Simulation summary

With r²SCAN+rVV10, we obtain for BiSeBr [P63mc] an electron effective mass of 0.37 electron masses.
With r²SCAN+U+rVV10, we obtain for NaCd$_{2}$MnBr$_{8}$ [P2/m] an electron effective mass of 16.00 electron masses.
Calculations on K$_{4}$Er$_{3}$TmTe$_{8}$ [R$\bar{3}$m] with r²SCAN+rVV10 yield an electron effective mass of 0.49 electron masses.
Calculations on RbBiCrI$_{6}$ [C2] with r²SCAN+U+rVV10 yield an electron effective mass of 8.60 electron masses.